Relaxed structures from a DFT study of the etch step (*Ge)2(*GeBr)GeBr + H2O(g) → (*Ge)2GeBr(OH) + *GeHBr (H2O breaking the Ge-Ge dimer bond) on Ge(100)-(2×1), with one Br on each dimer atom

They can include metastable forms, forms that only their symmetry keeps from distorting, and reference structures, such as a clean host or a free molecule. Many lattices were held, and may come from another functional. Learned potentials proposed many of the starting structures, and made any amorphous part.

A slab (8 Br, 56 Ge, 18 H and 1 O atoms), relaxed in r2SCAN+rVV10 with the first 32 atoms held:
83
Lattice="11.3135 0 0 0 11.3135 0 0 0 27.5" pbc="T T F"
H 3.677 0.849 6.007
H 9.331 0.846 6
H 4.808 1.98 6.007
H 10.467 1.982 6
H 0.846 3.674 6
H 6.505 3.677 6.007
H 1.982 4.811 6
H 7.637 4.808 6.007
H 3.674 6.503 6
H 9.334 6.505 6.007
H 4.811 7.639 6
H 10.465 7.637 6.007
H 0.849 9.334 6.007
H 6.503 9.331 6
H 1.98 10.465 6.007
H 7.639 10.467 6
Ge 2.828 0 6.937
Ge 8.485 0 6.937
Ge 0 2.828 6.937
Ge 5.657 2.828 6.937
Ge 2.828 5.657 6.937
Ge 8.485 5.657 6.937
Ge 0 8.485 6.937
Ge 5.657 8.485 6.937
Ge 1.414 1.414 8.352
Ge 7.071 1.414 8.352
Ge 4.243 4.243 8.352
Ge 9.899 4.243 8.352
Ge 1.414 7.071 8.352
Ge 7.071 7.071 8.352
Ge 4.243 9.899 8.352
Ge 9.899 9.899 8.352
Ge 2.831 2.827 9.748
Ge 11.3 0.01 9.763
Ge 8.511 2.795 9.762
Ge 0.003 5.652 9.755
Ge 5.627 5.691 9.754
Ge 2.844 8.477 9.773
Ge 8.458 8.502 9.762
Ge 5.677 11.304 9.789
Ge 7.061 4.246 11.066
Ge 9.882 7.081 11.119
Ge 1.416 9.907 11.135
Ge 4.251 1.435 11.157
Ge 1.417 4.225 11.171
Ge 9.899 1.385 11.253
Ge 4.257 7.094 11.258
Ge 7.068 9.879 11.267
Ge 5.65 2.927 12.52
Ge 8.488 5.599 12.461
Ge 11.271 8.516 12.511
Ge 2.865 11.289 12.537
Ge 0.065 2.8 12.634
Ge 2.774 5.664 12.613
Ge 8.465 11.3 12.728
Ge 5.694 8.455 12.772
Ge 9.918 4.254 13.905
Ge 1.484 1.354 14.036
Ge 6.988 1.51 13.986
Ge 4.206 4.281 14.022
Ge 1.336 7.107 13.967
Ge 7.209 6.931 14.06
Ge 4.199 9.921 14.131
Ge 9.945 9.861 14.124
Ge 10.813 6.091 15.235
Ge 5.143 0.557 15.308
Ge 3.355 2.352 15.274
Ge 8.391 2.988 15.28
Ge 9.074 7.91 15.332
Ge 2.233 8.938 15.279
Ge 0.583 10.801 15.329
Ge 5.619 5.717 15.48
H 7.648 3.948 16.189
Br 5.149 7.737 16.577
Br 9.407 1.513 16.726
O 6.008 4.754 16.928
H 5.207 4.319 17.27
Br 11.069 5.176 17.348
Br 1.946 8.096 17.437
Br 5.666 0.113 17.515
Br 3.011 3.126 17.452
Br 8.717 8.44 17.548
Br 0.812 0.03 17.586

A slab (8 Br, 56 Ge, 18 H and 1 O atoms), relaxed in r2SCAN+rVV10 with the first 32 atoms held:
83
Lattice="11.3135 0 0 0 11.3135 0 0 0 27.5" pbc="T T F"
H 3.677 0.849 6.007
H 9.331 0.846 6
H 4.808 1.98 6.007
H 10.467 1.982 6
H 0.846 3.674 6
H 6.505 3.677 6.007
H 1.982 4.811 6
H 7.637 4.808 6.007
H 3.674 6.503 6
H 9.334 6.505 6.007
H 4.811 7.639 6
H 10.465 7.637 6.007
H 0.849 9.334 6.007
H 6.503 9.331 6
H 1.98 10.465 6.007
H 7.639 10.467 6
Ge 2.828 0 6.937
Ge 8.485 0 6.937
Ge 0 2.828 6.937
Ge 5.657 2.828 6.937
Ge 2.828 5.657 6.937
Ge 8.485 5.657 6.937
Ge 0 8.485 6.937
Ge 5.657 8.485 6.937
Ge 1.414 1.414 8.352
Ge 7.071 1.414 8.352
Ge 4.243 4.243 8.352
Ge 9.899 4.243 8.352
Ge 1.414 7.071 8.352
Ge 7.071 7.071 8.352
Ge 4.243 9.899 8.352
Ge 9.899 9.899 8.352
Ge 11.288 0.021 9.761
Ge 2.815 2.845 9.765
Ge 8.499 2.811 9.765
Ge 0.026 5.635 9.761
Ge 5.637 5.674 9.764
Ge 2.85 8.46 9.762
Ge 8.464 8.51 9.762
Ge 5.677 11.296 9.763
Ge 4.247 1.415 11.112
Ge 7.065 4.239 11.113
Ge 9.9 7.071 11.089
Ge 1.408 9.894 11.089
Ge 9.89 1.415 11.253
Ge 1.424 4.242 11.253
Ge 4.246 7.067 11.256
Ge 7.069 9.905 11.257
Ge 5.656 2.826 12.51
Ge 8.49 5.665 12.468
Ge 11.311 8.482 12.471
Ge 2.823 11.299 12.466
Ge 8.472 0.012 12.727
Ge -0.001 2.829 12.696
Ge 2.842 5.647 12.725
Ge 5.658 8.484 12.708
Ge 1.462 1.337 14
Ge 9.846 4.314 14.004
Ge 7.13 7.001 14.016
Ge 1.356 7.133 14.016
Ge 9.957 9.836 14.017
Ge 4.183 9.965 14.015
Ge 6.999 1.483 14.075
Ge 4.312 4.17 14.073
Ge 5.117 0.501 15.32
Ge 3.312 2.279 15.283
Ge 7.996 3.373 15.289
Ge 6.193 5.152 15.319
Ge 10.792 6.188 15.266
Ge 9.007 7.962 15.269
Ge 2.307 9.006 15.269
Ge 0.521 10.779 15.268
O 5.661 2.825 17.154
Br 8.838 2.758 17.372
Br 2.483 2.897 17.375
Br 5.615 6.047 17.372
Br 5.69 10.915 17.376
Br 11.302 5.714 17.467
Br 2.735 8.474 17.472
Br 8.581 8.49 17.475
Br 0.018 11.256 17.47
H 6.377 2.542 17.739
H 4.926 3.083 17.727

A slab (8 Br, 56 Ge, 18 H and 1 O atoms), relaxed in r2SCAN+rVV10 with the first 32 atoms held:
83
Lattice="11.3135 0 0 0 11.3135 0 0 0 27.5" pbc="T T F"
H 3.677 0.849 6.007
H 9.331 0.846 6
H 4.808 1.98 6.007
H 10.467 1.982 6
H 0.846 3.674 6
H 6.505 3.677 6.007
H 1.982 4.811 6
H 7.637 4.808 6.007
H 3.674 6.503 6
H 9.334 6.505 6.007
H 4.811 7.639 6
H 10.465 7.637 6.007
H 0.849 9.334 6.007
H 6.503 9.331 6
H 1.98 10.465 6.007
H 7.639 10.467 6
Ge 2.828 0 6.937
Ge 8.485 0 6.937
Ge 0 2.828 6.937
Ge 5.657 2.828 6.937
Ge 2.828 5.657 6.937
Ge 8.485 5.657 6.937
Ge 0 8.485 6.937
Ge 5.657 8.485 6.937
Ge 1.414 1.414 8.352
Ge 7.071 1.414 8.352
Ge 4.243 4.243 8.352
Ge 9.899 4.243 8.352
Ge 1.414 7.071 8.352
Ge 7.071 7.071 8.352
Ge 4.243 9.899 8.352
Ge 9.899 9.899 8.352
Ge 11.294 0.019 9.762
Ge 2.81 2.848 9.764
Ge 8.505 2.809 9.765
Ge 0.021 5.635 9.761
Ge 5.637 5.678 9.762
Ge 2.847 8.467 9.764
Ge 8.468 8.503 9.764
Ge 5.677 11.293 9.762
Ge 4.244 1.414 11.104
Ge 7.07 4.243 11.104
Ge 9.902 7.069 11.102
Ge 1.413 9.9 11.104
Ge 9.899 1.414 11.253
Ge 1.414 4.242 11.255
Ge 4.243 7.072 11.254
Ge 7.072 9.898 11.253
Ge 2.828 0 12.481
Ge 5.655 2.83 12.483
Ge 8.486 5.657 12.48
Ge 11.312 8.484 12.481
Ge 8.484 0.001 12.712
Ge -0.001 2.828 12.712
Ge 2.827 5.659 12.713
Ge 5.658 8.486 12.713
Ge 1.476 1.353 14.028
Ge 7.004 1.476 14.028
Ge 4.305 4.183 14.031
Ge 9.836 4.307 14.027
Ge 7.134 7.008 14.029
Ge 1.348 7.132 14.028
Ge 9.963 9.84 14.028
Ge 4.179 9.961 14.027
Ge 5.13 0.521 15.287
Ge 3.347 2.309 15.284
Ge 7.962 3.35 15.281
Ge 6.179 5.135 15.29
Ge 10.788 6.181 15.29
Ge 9.006 7.967 15.286
Ge 2.306 9.005 15.284
Ge 0.525 10.791 15.287
Br 11.307 0.007 17.465
Br 2.779 2.843 17.458
Br 8.518 2.814 17.455
Br 0.007 5.65 17.467
Br 5.663 5.653 17.474
Br 2.851 8.462 17.453
Br 8.461 8.504 17.458
Br 5.66 11.289 17.465
H 5.01 3.22 19.124
H 6.214 2.357 19.408
O 5.528 2.863 19.853

A slab (8 Br, 56 Ge, 18 H and 1 O atoms), relaxed in r2SCAN+rVV10 with the first 32 atoms held:
83
Lattice="11.3135 0 0 0 11.3135 0 0 0 27.5" pbc="T T F"
H 3.677 0.849 6.007
H 9.331 0.846 6
H 4.808 1.98 6.007
H 10.467 1.982 6
H 0.846 3.674 6
H 6.505 3.677 6.007
H 1.982 4.811 6
H 7.637 4.808 6.007
H 3.674 6.503 6
H 9.334 6.505 6.007
H 4.811 7.639 6
H 10.465 7.637 6.007
H 0.849 9.334 6.007
H 6.503 9.331 6
H 1.98 10.465 6.007
H 7.639 10.467 6
Ge 2.828 0 6.937
Ge 8.485 0 6.937
Ge 0 2.828 6.937
Ge 5.657 2.828 6.937
Ge 2.828 5.657 6.937
Ge 8.485 5.657 6.937
Ge 0 8.485 6.937
Ge 5.657 8.485 6.937
Ge 1.414 1.414 8.352
Ge 7.071 1.414 8.352
Ge 4.243 4.243 8.352
Ge 9.899 4.243 8.352
Ge 1.414 7.071 8.352
Ge 7.071 7.071 8.352
Ge 4.243 9.899 8.352
Ge 9.899 9.899 8.352
Ge 11.296 0.018 9.762
Ge 8.501 2.812 9.764
Ge 2.809 2.85 9.764
Ge 0.02 5.636 9.763
Ge 5.637 5.676 9.763
Ge 2.848 8.463 9.761
Ge 8.47 8.501 9.763
Ge 5.677 11.293 9.762
Ge 4.25 1.421 11.103
Ge 7.066 4.241 11.111
Ge 9.906 7.076 11.105
Ge 1.409 9.889 11.101
Ge 9.902 1.418 11.248
Ge 7.071 9.892 11.249
Ge 1.423 4.251 11.253
Ge 4.236 7.065 11.253
Ge 5.641 2.845 12.5
Ge 8.489 5.66 12.48
Ge 0.019 8.467 12.496
Ge 2.831 11.311 12.465
Ge 8.486 0 12.698
Ge 0.003 2.838 12.704
Ge 2.832 5.656 12.731
Ge 5.654 8.474 12.706
Ge 1.478 1.352 14.011
Ge 7.014 1.476 14.008
Ge 9.842 4.312 14.028
Ge 7.13 7.003 14.031
Ge 9.961 9.834 14.003
Ge 4.183 9.962 14.015
Ge 4.299 4.2 14.082
Ge 1.361 7.111 14.076
Ge 5.156 0.508 15.278
Ge 3.364 2.273 15.274
Ge 7.978 3.335 15.272
Ge 6.207 5.123 15.31
Ge 10.763 6.195 15.304
Ge 8.992 7.984 15.274
Ge 2.294 9.04 15.268
Ge 0.502 10.806 15.271
O 2.822 5.651 16.027
H 2.483 4.968 16.629
H 3.141 6.346 16.625
Br 8.531 2.74 17.428
Br 8.449 8.573 17.441
Br 11.285 0.003 17.46
Br 2.779 2.692 17.494
Br 5.822 5.654 17.53
Br 11.145 5.665 17.529
Br 2.868 8.612 17.488
Br 5.684 11.311 17.465

A slab (8 Br, 56 Ge, 18 H and 1 O atoms), relaxed in r2SCAN+rVV10 with the first 32 atoms held:
83
Lattice="11.3135 0 0 0 11.3135 0 0 0 27.5" pbc="T T F"
H 3.677 0.849 6.007
H 9.331 0.846 6
H 4.808 1.98 6.007
H 10.467 1.982 6
H 0.846 3.674 6
H 6.505 3.677 6.007
H 1.982 4.811 6
H 7.637 4.808 6.007
H 3.674 6.503 6
H 9.334 6.505 6.007
H 4.811 7.639 6
H 10.465 7.637 6.007
H 0.849 9.334 6.007
H 6.503 9.331 6
H 1.98 10.465 6.007
H 7.639 10.467 6
Ge 2.828 0 6.937
Ge 8.485 0 6.937
Ge 0 2.828 6.937
Ge 5.657 2.828 6.937
Ge 2.828 5.657 6.937
Ge 8.485 5.657 6.937
Ge 0 8.485 6.937
Ge 5.657 8.485 6.937
Ge 1.414 1.414 8.352
Ge 7.071 1.414 8.352
Ge 4.243 4.243 8.352
Ge 9.899 4.243 8.352
Ge 1.414 7.071 8.352
Ge 7.071 7.071 8.352
Ge 4.243 9.899 8.352
Ge 9.899 9.899 8.352
Ge 11.298 0.016 9.759
Ge 8.504 2.809 9.762
Ge 2.825 2.851 9.764
Ge 0.011 5.648 9.757
Ge 5.634 5.68 9.775
Ge 2.851 8.462 9.77
Ge 8.463 8.489 9.765
Ge 5.665 11.302 9.755
Ge 4.261 1.427 11.126
Ge 7.074 4.239 11.111
Ge 9.885 7.053 11.126
Ge 1.414 9.897 11.106
Ge 9.902 1.413 11.239
Ge 1.451 4.291 11.219
Ge 7.022 9.864 11.217
Ge 4.242 7.074 11.278
Ge 5.687 2.841 12.526
Ge 8.474 5.626 12.526
Ge 0.007 8.466 12.482
Ge 2.848 11.303 12.478
Ge 0.062 2.857 12.621
Ge 8.458 11.253 12.62
Ge 2.834 5.675 12.759
Ge 5.64 8.481 12.759
Ge 7.007 1.347 13.979
Ge 1.496 1.4 13.953
Ge 9.968 4.309 13.981
Ge 9.913 9.821 13.956
Ge 4.319 4.18 14.072
Ge 7.135 6.995 14.071
Ge 1.362 7.19 14.095
Ge 4.124 9.952 14.094
H 7.174 4.141 15.089
Ge 8.278 3.038 15.16
Ge 0.385 10.93 15.15
Ge 5.119 0.507 15.307
Ge 3.345 2.304 15.294
Ge 10.806 6.197 15.308
Ge 9.008 7.972 15.299
Ge 2.14 9.175 15.359
Ge 5.731 5.585 15.527
Br 4.217 7.102 16.417
Br 10.949 0.36 17.199
H 6.899 4.416 17.232
O 6.215 5.102 17.157
Br 8.502 2.815 17.46
Br 2.832 2.856 17.47
Br 0.031 5.631 17.476
Br 8.453 8.478 17.476
Br 5.681 11.283 17.476
Br 2.166 9.15 17.692

A slab (8 Br, 56 Ge, 18 H and 1 O atoms), relaxed in r2SCAN+rVV10 with the first 32 atoms held:
83
Lattice="11.3135 0 0 0 11.3135 0 0 0 27.5" pbc="T T F"
H 3.677 0.848 6.007
H 9.331 0.846 6
H 4.808 1.98 6.007
H 10.467 1.982 6
H 0.846 3.674 6
H 6.505 3.677 6.007
H 1.982 4.811 6
H 7.637 4.808 6.007
H 3.674 6.503 6
H 9.334 6.505 6.007
H 4.811 7.639 6
H 10.465 7.637 6.007
H 0.848 9.334 6.007
H 6.503 9.331 6
H 1.98 10.465 6.007
H 7.639 10.467 6
Ge 2.828 0 6.937
Ge 8.485 0 6.937
Ge 0 2.828 6.937
Ge 5.657 2.828 6.937
Ge 2.828 5.657 6.937
Ge 8.485 5.657 6.937
Ge 0 8.485 6.937
Ge 5.657 8.485 6.937
Ge 1.414 1.414 8.352
Ge 7.071 1.414 8.352
Ge 4.243 4.243 8.352
Ge 9.899 4.243 8.352
Ge 1.414 7.071 8.352
Ge 7.071 7.071 8.352
Ge 4.243 9.899 8.352
Ge 9.899 9.899 8.352
Ge 11.295 0.017 9.762
Ge 2.824 2.85 9.767
Ge 8.504 2.809 9.764
Ge 0.01 5.648 9.755
Ge 5.635 5.679 9.775
Ge 2.849 8.464 9.769
Ge 8.464 8.489 9.768
Ge 5.665 11.305 9.755
Ge 4.263 1.429 11.13
Ge 7.075 4.24 11.116
Ge 9.886 7.05 11.129
Ge 1.413 9.899 11.108
Ge 9.9 1.413 11.246
Ge 1.439 4.286 11.219
Ge 7.027 9.875 11.219
Ge 4.241 7.075 11.273
Ge 5.693 2.836 12.531
Ge 8.479 5.622 12.531
Ge 0.005 8.467 12.484
Ge 2.845 11.308 12.484
Ge 0.05 2.86 12.637
Ge 8.454 11.264 12.638
Ge 2.822 5.677 12.745
Ge 5.636 8.494 12.745
Ge 1.491 1.402 13.963
Ge 7.024 1.374 14.009
Ge 9.942 4.291 14.007
Ge 7.135 7.014 14.048
Ge 9.912 9.821 13.963
Ge 4.3 4.179 14.051
Ge 1.358 7.186 14.096
Ge 4.129 9.958 14.098
H 7.147 4.166 15.04
Ge 8.241 3.075 15.235
Ge 0.39 10.923 15.158
Ge 5.127 0.513 15.31
Ge 3.347 2.307 15.298
Ge 10.803 6.187 15.308
Ge 9.007 7.964 15.298
Ge 2.145 9.169 15.358
Ge 5.721 5.597 15.47
Br 4.235 7.079 16.495
O 6.382 4.949 16.993
Br 10.982 0.329 17.219
Br 8.537 2.774 17.481
Br 2.835 2.884 17.473
Br 0.03 5.645 17.482
Br 8.427 8.472 17.473
Br 5.67 11.281 17.483
H 5.951 5.389 17.738
Br 2.172 9.136 17.695
